With r2SCAN meta-GGA, we obtain for the (001) surface of YIrO5 [C2/c] (ending in half a plane of YO over O) a shift of the outer O atoms toward the vacuum, relative to the slab midplane of 0.24 Å and a shift of the outer Y atoms toward the vacuum, relative to the slab midplane of -0.79 Å.